Relaxed structures from a DFT study of V on Si's site at the perfect screw dislocation in SiC (F-43m)

They can include metastable forms and reference structures, such as a clean host or a free molecule. Learned potentials proposed many of the starting structures, and made any amorphous part.

The defect in the dipole's cell (C288Si287V, charge -1, net moment 2 μB), relaxed in r2SCAN:
576
Lattice="16.3671 -15.1168 1.5399 15.8743 15.1168 -1.5401 0 0 12.3218" pbc="T T T"
Si 23.154 7.873 -0.739
C 10.641 7.189 -0.573
C 21.361 7.275 -0.587
Si 10.643 5.307 -0.521
Si 12.423 7.831 -0.467
Si 19.551 10.425 -0.457
C 14.237 4.706 -0.384
C 19.584 4.758 -0.439
Si 16.013 5.356 -0.379
C 16.002 7.242 -0.411
Si 17.781 7.89 -0.439
C 12.421 9.712 -0.439
C 17.771 9.779 -0.397
Si 14.192 10.366 -0.366
Si 14.265 2.821 -0.275
C 14.174 12.25 -0.253
Si 15.933 12.91 -0.22
C 10.923 -0.391 0.049
Si 31.33 0.303 0.024
C 15.88 14.796 -0.022
Si 4.42 0.369 0.071
C 19.772 -2.81 0.303
Si 10.877 -2.279 0.298
C 4.373 2.249 0.301
Si 21.552 -2.158 0.353
Si 27.671 2.796 0.37
C 9.128 -2.988 0.527
C 25.889 2.262 0.545
Si 6.146 2.869 0.504
Si 9.095 -4.816 0.606
C 6.143 4.755 0.582
C 23.402 -5.343 0.658
Si 24.064 5.357 0.717
C 7.284 -5.359 0.847
Si 7.938 5.342 0.812
C 7.943 7.23 0.766
C 24.063 7.244 0.751
Si 25.188 -4.722 0.892
C 22.261 4.785 0.926
Si 9.737 7.836 0.919
C 25.167 -2.788 0.958
Si 22.262 2.919 0.995
Si 20.465 7.906 0.99
C 20.461 9.799 1.038
Si 5.421 -2.135 1.148
C 8.271 -0.46 1.123
C 9.805 2.145 1.074
C 11.553 4.683 1.064
Si 13.333 5.326 1.13
Si 18.688 5.381 1.11
C 13.324 7.211 1.091
C 18.681 7.269 1.084
Si 15.101 7.86 1.129
Si 11.519 10.35 1.083
C 3.65 -2.799 1.204
Si 26.959 -2.209 1.2
C 20.494 2.252 1.21
Si 11.577 2.796 1.176
C 16.911 4.735 1.17
C 15.092 9.745 1.166
Si 16.865 10.397 1.17
C 15.166 2.193 1.302
Si 16.934 2.848 1.277
C 16.838 12.283 1.285
Si 20.498 0.36 1.441
C 18.757 -0.292 1.529
Si 9.948 0.267 1.462
Si 15.228 0.307 1.506
C 13.474 -0.35 1.555
C 26.908 -0.36 1.557
C 5.318 -0.255 1.579
Si 1.749 0.339 1.553
Si 28.657 0.286 1.569
Si 13.52 -2.235 1.747
C 15.407 -12.924 1.76
Si 17.17 -12.269 1.778
C 17.086 -2.832 1.764
Si 18.854 -2.175 1.777
C 28.611 2.174 1.839
Si 3.473 2.875 1.843
C 17.154 -10.38 1.883
Si 13.577 -9.786 1.928
Si 18.929 -9.734 1.942
Si 15.348 -7.254 1.923
C 15.338 -5.367 1.884
Si 17.113 -4.719 1.879
C 11.756 -2.886 1.854
C 11.804 -10.417 2.001
C 13.571 -7.897 1.962
C 18.926 -7.846 1.967
C 20.708 -5.317 2.01
Si 11.765 -4.771 1.962
C 22.51 -2.792 2.039
Si 8.181 -2.247 2.013
Si 9.985 -7.281 2.131
Si 20.709 -7.206 2.061
C 9.986 -5.401 2.127
Si 22.502 -4.69 2.136
Si 6.997 0.445 2.107
C 7.053 2.309 2.098
Si 24.985 2.851 2.136
C 24.97 4.737 2.205
Si 23.156 7.885 2.344
Si 6.377 -4.693 2.449
C 8.859 4.697 2.426
C 26.106 -5.401 2.453
C 6.386 -2.791 2.543
Si 23.14 0.448 2.472
C 23.177 2.312 2.492
Si 8.859 2.806 2.493
Si 21.366 5.394 2.505
C 10.637 7.206 2.506
C 21.363 7.28 2.498
Si 24.31 -2.231 2.556
C 19.584 4.761 2.643
Si 10.645 5.317 2.557
Si 12.422 7.837 2.611
Si 17.779 7.887 2.641
C 12.414 9.721 2.639
Si 19.549 10.42 2.623
C 27.879 -2.888 2.729
Si 19.599 2.875 2.746
C 14.233 4.701 2.696
Si 16.01 5.353 2.701
C 16.001 7.239 2.668
C 17.77 9.775 2.683
Si 14.189 10.369 2.714
Si 2.727 -2.176 2.81
Si 29.64 -2.23 2.843
C 12.482 2.159 2.779
C 17.831 2.226 2.837
Si 14.257 2.814 2.806
C 14.168 12.254 2.828
Si 15.931 12.912 2.863
C 21.449 -0.254 3.003
Si 12.536 0.279 3.044
Si 17.876 0.339 3.034
C 10.732 -0.375 3.134
C 2.631 -0.293 3.061
C 16.127 -0.321 3.073
C 29.613 -0.345 3.052
Si 26.085 0.278 3.146
Si 31.351 0.308 3.093
Si 4.364 0.36 3.144
C 15.875 14.797 3.067
C 18.076 -12.891 3.295
Si 14.501 -12.298 3.337
C 14.421 -2.864 3.302
Si 16.184 -2.206 3.269
C 14.482 -10.406 3.442
Si 16.255 -9.76 3.433
C 18.018 -5.337 3.446
Si 14.441 -4.749 3.415
C 19.773 -2.798 3.382
Si 10.835 -2.25 3.378
Si 21.55 -2.135 3.435
C 4.371 2.25 3.382
Si 27.695 2.801 3.437
C 19.828 -10.358 3.49
C 16.248 -7.871 3.464
Si 12.672 -7.28 3.519
Si 18.026 -7.225 3.49
C 12.668 -5.395 3.487
Si 19.8 -4.69 3.505
C 24.4 -0.452 3.47
Si 10.893 -9.795 3.586
Si 21.607 -9.725 3.627
C 10.891 -7.912 3.628
C 21.608 -7.845 3.634
C 9.046 -2.816 3.603
C 25.92 2.163 3.557
Si 6.135 2.924 3.595
C 23.406 -5.363 3.739
Si 9.065 -4.74 3.685
C 6.138 4.783 3.67
Si 23.401 -7.245 3.791
Si 24.058 5.358 3.795
C 7.944 7.23 3.849
C 24.059 7.245 3.833
C 7.279 -5.339 3.929
Si 7.941 5.346 3.895
Si 25.218 -4.812 3.974
C 25.251 -2.985 4.045
C 22.264 4.76 4.012
Si 9.738 7.829 4.018
Si 22.27 2.869 4.081
C 11.547 4.673 4.143
Si 20.46 7.905 4.072
C 20.453 9.792 4.121
Si 5.422 -2.157 4.226
C 9.785 2.117 4.176
Si 13.33 5.321 4.209
Si 18.686 5.381 4.191
C 13.322 7.207 4.168
C 18.678 7.267 4.166
Si 15.101 7.858 4.208
C 15.092 9.744 4.244
Si 11.519 10.339 4.175
Si 16.867 10.397 4.249
C 3.65 -2.81 4.283
Si 27.002 -2.271 4.284
C 20.494 2.249 4.289
Si 11.567 2.781 4.263
C 16.909 4.735 4.251
C 15.165 2.192 4.38
Si 16.932 2.848 4.356
C 16.842 12.284 4.363
Si 20.545 0.366 4.509
C 13.472 -0.354 4.603
C 27.045 -0.386 4.567
C 5.26 -0.29 4.636
C 18.779 -0.286 4.601
Si 1.751 0.339 4.647
Si 15.222 0.305 4.569
Si 28.741 0.278 4.641
Si 6.979 0.418 4.624
Si 9.901 0.242 4.721
C 15.416 -12.92 4.838
C 17.087 -2.83 4.847
Si 13.515 -2.239 4.815
Si 17.177 -12.268 4.858
C 11.751 -2.893 4.911
Si 18.856 -2.17 4.858
C 28.621 2.165 4.91
Si 3.473 2.875 4.928
C 17.157 -10.38 4.964
Si 13.578 -9.788 5.008
Si 18.93 -9.736 5.023
C 13.57 -7.899 5.044
C 18.925 -7.85 5.047
Si 15.348 -7.255 5.004
C 15.338 -5.367 4.966
Si 11.763 -4.775 5.03
Si 17.114 -4.718 4.961
C 11.8 -10.425 5.082
Si 20.707 -7.215 5.14
C 20.7 -5.33 5.089
C 22.488 -2.824 5.096
C 24.382 -0.469 5.14
Si 9.981 -7.283 5.194
C 9.982 -5.402 5.177
Si 22.49 -4.711 5.209
C 7.042 2.24 5.156
Si 24.964 2.801 5.2
Si 8.174 -2.299 5.271
C 24.967 4.701 5.265
Si 23.153 7.875 5.426
Si 6.367 -4.707 5.539
Si 24.298 -2.301 5.464
C 8.849 4.688 5.505
C 26.105 -5.412 5.565
C 6.367 -2.819 5.646
C 8.264 -0.469 5.609
C 23.16 2.248 5.593
Si 8.839 2.797 5.572
Si 10.643 5.304 5.639
Si 21.362 5.395 5.577
C 10.641 7.184 5.587
C 21.36 7.277 5.575
C 19.582 4.758 5.722
C 16.001 7.242 5.75
Si 12.424 7.826 5.691
Si 17.78 7.89 5.722
C 12.422 9.705 5.717
Si 19.55 10.425 5.705
C 27.876 -2.9 5.83
Si 19.597 2.872 5.825
C 14.236 4.706 5.777
Si 16.012 5.356 5.782
C 17.771 9.778 5.765
Si 14.192 10.363 5.794
Si 2.733 -2.171 5.89
Si 29.636 -2.24 5.935
C 12.499 2.163 5.861
C 17.828 2.224 5.917
Si 14.265 2.82 5.886
C 14.175 12.246 5.907
Si 15.934 12.908 5.942
Si 26.024 0.238 6.041
C 2.663 -0.287 6.147
C 16.112 -0.321 6.15
C 21.369 -0.297 6.099
Si 12.618 0.279 6.122
Si 17.87 0.337 6.104
Si 23.09 0.422 6.112
C 15.881 14.793 6.141
C 10.923 -0.391 6.21
C 29.597 -0.356 6.156
Si 31.342 0.303 6.188
Si 4.422 0.368 6.233
Si 16.177 -2.207 6.347
C 18.075 -12.891 6.379
Si 14.508 -12.297 6.416
C 14.41 -2.861 6.382
C 14.482 -10.409 6.522
Si 16.255 -9.762 6.513
C 16.246 -7.875 6.544
C 18.014 -5.343 6.527
Si 14.435 -4.749 6.496
C 19.767 -2.814 6.463
Si 10.877 -2.28 6.459
Si 21.542 -2.163 6.514
C 4.373 2.248 6.462
Si 27.682 2.777 6.506
C 19.828 -10.357 6.572
Si 12.665 -7.281 6.6
Si 18.024 -7.229 6.57
C 12.658 -5.393 6.568
Si 19.795 -4.7 6.585
C 25.9 2.117 6.603
Si 10.885 -9.803 6.664
Si 21.606 -9.72 6.718
C 10.88 -7.909 6.707
C 21.607 -7.84 6.719
C 9.128 -2.988 6.689
Si 6.146 2.868 6.666
C 6.142 4.752 6.743
C 23.4 -5.352 6.819
Si 9.094 -4.816 6.769
Si 23.402 -7.241 6.873
Si 24.064 5.343 6.872
C 7.941 7.223 6.927
C 24.064 7.234 6.912
C 7.283 -5.357 7.011
Si 7.936 5.338 6.974
Si 25.188 -4.75 7.056
C 25.17 -2.837 7.119
C 22.259 4.785 7.087
Si 9.736 7.824 7.081
C 9.805 2.144 7.236
Si 22.261 2.923 7.156
C 11.552 4.682 7.225
C 18.68 7.269 7.246
Si 20.464 7.906 7.152
C 20.46 9.799 7.199
Si 11.519 10.333 7.241
Si 5.421 -2.135 7.31
C 8.271 -0.46 7.285
Si 11.576 2.795 7.337
C 16.91 4.735 7.332
Si 13.332 5.326 7.291
Si 18.687 5.381 7.271
C 13.323 7.21 7.252
Si 15.1 7.859 7.29
C 15.09 9.744 7.327
Si 16.864 10.396 7.331
C 3.65 -2.8 7.366
Si 26.958 -2.258 7.362
C 20.493 2.247 7.369
Si 16.933 2.847 7.439
C 16.837 12.281 7.447
C 15.166 2.192 7.464
C 26.854 -0.385 7.607
Si 9.948 0.267 7.624
Si 20.483 0.353 7.599
C 13.474 -0.351 7.716
C 5.318 -0.256 7.741
C 18.746 -0.296 7.686
Si 1.749 0.337 7.716
Si 15.227 0.306 7.668
Si 28.648 0.27 7.718
C 15.409 -12.925 7.921
Si 17.173 -12.269 7.94
C 17.081 -2.836 7.924
Si 13.52 -2.237 7.908
Si 18.849 -2.18 7.938
C 17.153 -10.382 8.045
C 15.334 -5.372 8.044
Si 17.11 -4.723 8.04
C 11.755 -2.888 8.015
C 28.594 2.156 7.991
Si 3.471 2.873 8.006
Si 13.572 -9.798 8.087
Si 18.928 -9.736 8.104
C 13.565 -7.907 8.122
C 18.923 -7.85 8.128
Si 15.344 -7.26 8.083
Si 11.764 -4.773 8.123
C 11.79 -10.442 8.157
Si 20.706 -7.212 8.222
C 20.701 -5.325 8.171
C 22.495 -2.808 8.189
Si 8.18 -2.247 8.175
Si 9.984 -7.287 8.292
C 9.985 -5.406 8.289
Si 22.493 -4.703 8.295
Si 6.997 0.445 8.27
C 7.052 2.308 8.259
Si 24.98 2.79 8.294
C 24.979 4.69 8.343
Si 23.156 7.881 8.502
C 26.105 -5.42 8.615
Si 6.376 -4.693 8.611
Si 23.104 0.44 8.583
C 8.858 4.696 8.588
C 6.385 -2.791 8.705
Si 24.297 -2.27 8.69
C 23.171 2.304 8.654
Si 8.859 2.805 8.655
Si 10.645 5.316 8.72
Si 21.365 5.393 8.667
C 10.636 7.203 8.67
C 21.363 7.278 8.658
C 19.584 4.759 8.803
C 16 7.239 8.83
Si 12.42 7.836 8.775
Si 17.779 7.887 8.803
C 12.412 9.718 8.803
C 17.77 9.774 8.844
Si 19.548 10.419 8.784
C 27.879 -2.915 8.879
C 12.482 2.159 8.941
Si 19.601 2.872 8.909
C 14.233 4.701 8.857
Si 16.01 5.352 8.863
Si 14.186 10.368 8.876
Si 2.726 -2.176 8.972
Si 29.632 -2.24 9.003
C 17.832 2.224 8.999
Si 14.257 2.814 8.968
C 14.163 12.253 8.989
Si 15.925 12.91 9.024
C 29.592 -0.356 9.204
C 2.63 -0.294 9.223
C 16.128 -0.322 9.236
C 21.432 -0.263 9.158
Si 12.536 0.279 9.206
Si 17.877 0.337 9.198
C 15.865 14.795 9.225
C 10.732 -0.375 9.295
Si 26.057 0.222 9.295
Si 31.336 0.302 9.251
Si 4.363 0.359 9.306
Si 16.184 -2.209 9.431
C 18.074 -12.893 9.458
Si 14.492 -12.308 9.497
C 14.42 -2.867 9.464
C 19.767 -2.804 9.541
Si 10.835 -2.251 9.539
C 24.363 -0.503 9.506
C 4.37 2.25 9.543
C 14.474 -10.416 9.603
Si 16.25 -9.766 9.594
C 16.243 -7.877 9.624
C 12.665 -5.401 9.648
C 18.013 -5.341 9.607
Si 14.439 -4.753 9.577
Si 21.545 -2.145 9.594
Si 27.682 2.778 9.606
C 19.826 -10.361 9.651
Si 10.891 -9.813 9.746
Si 12.668 -7.288 9.681
Si 18.022 -7.23 9.651
Si 19.795 -4.696 9.666
C 25.913 2.12 9.728
Si 21.605 -9.729 9.788
C 10.888 -7.926 9.787
C 21.604 -7.851 9.795
Si 9.065 -4.742 9.845
C 9.046 -2.818 9.764
Si 6.134 2.924 9.757
C 6.138 4.783 9.831
C 23.398 -5.374 9.898
Si 24.06 5.343 9.949
Si 23.396 -7.251 9.951
C 7.943 7.231 10.011
C 24.062 7.234 9.986
C 7.279 -5.342 10.09
Si 25.21 -4.826 10.131
Si 7.94 5.347 10.057
C 25.238 -3.009 10.186
Si 22.274 2.868 10.245
C 22.265 4.757 10.171
Si 9.736 7.833 10.181
Si 20.46 7.905 10.233
C 9.785 2.117 10.338
C 11.547 4.673 10.305
C 13.322 7.209 10.331
C 18.678 7.267 10.326
C 20.453 9.791 10.281
Si 11.516 10.344 10.341
C 3.65 -2.81 10.444
Si 26.993 -2.298 10.43
Si 5.422 -2.157 10.387
C 20.498 2.247 10.45
Si 11.567 2.781 10.424
C 16.91 4.734 10.412
Si 13.33 5.322 10.372
Si 18.686 5.38 10.352
Si 15.1 7.859 10.37
C 15.091 9.745 10.405
Si 16.866 10.398 10.41
C 15.166 2.192 10.541
Si 16.933 2.847 10.518
C 16.841 12.285 10.524
C 27.036 -0.47 10.647
Si 15.224 0.305 10.731
Si 20.554 0.365 10.676
C 13.473 -0.354 10.765
C 5.259 -0.29 10.798
C 18.785 -0.288 10.766
Si 1.744 0.337 10.807
Si 28.687 0.253 10.809
Si 6.979 0.418 10.786
Si 9.901 0.242 10.881
C 15.403 -12.927 11
Si 17.168 -12.272 11.019
C 17.087 -2.832 11.008
Si 13.516 -2.24 10.976
Si 18.858 -2.172 11.02
C 17.151 -10.384 11.124
C 15.336 -5.37 11.127
Si 17.113 -4.72 11.123
C 11.751 -2.894 11.072
C 24.288 -0.511 11.115
C 28.599 2.152 11.081
Si 3.47 2.874 11.088
C 11.793 -10.439 11.244
Si 13.571 -9.797 11.171
Si 18.926 -9.739 11.183
C 13.566 -7.905 11.206
C 18.92 -7.854 11.208
Si 15.345 -7.259 11.166
C 20.693 -5.338 11.249
Si 11.762 -4.777 11.191
Si 20.702 -7.219 11.3
C 9.982 -5.406 11.337
C 22.471 -2.845 11.253
C 7.042 2.24 11.317
Si 9.982 -7.288 11.354
Si 22.482 -4.718 11.368
Si 8.174 -2.299 11.431
Si 24.96 2.812 11.406
C 24.968 4.713 11.425
Si 24.283 -2.287 11.585
C 26.102 -5.407 11.728
Si 6.367 -4.708 11.699
Si 8.839 2.798 11.733
C 8.85 4.69 11.667
Si 21.364 5.393 11.738
C 6.367 -2.82 11.806
C 8.264 -0.47 11.77
C 23.158 2.254 11.758
C 27.87 -2.9 11.996
C 12.5 2.163 12.022
Si 19.6 2.872 11.986
Si 2.731 -2.17 12.051
Si 29.627 -2.239 12.097
C 17.83 2.224 12.078
V 25.912 0.296 12.245
Si 23.144 0.407 12.206
C 29.585 -0.357 12.318
C 2.66 -0.286 12.306
C 16.116 -0.32 12.312
C 21.393 -0.286 12.275
Si 12.618 0.279 12.283
Si 17.876 0.337 12.268
C 18.072 -12.892 12.539
C 14.412 -2.86 12.543
Si 16.179 -2.206 12.509
Si 14.491 -12.306 12.581
C 14.478 -10.414 12.684
C 19.827 -10.357 12.733
Si 16.251 -9.765 12.674
C 16.246 -7.876 12.705
Si 18.024 -7.229 12.731
C 12.659 -5.391 12.729
C 18.015 -5.342 12.688
Si 14.436 -4.748 12.657
Si 19.797 -4.698 12.746
Si 10.889 -9.801 12.83
Si 12.666 -7.279 12.762
Si 21.606 -9.718 12.879
C 10.881 -7.906 12.868
C 21.609 -7.837 12.88
Si 23.404 -7.233 13.034
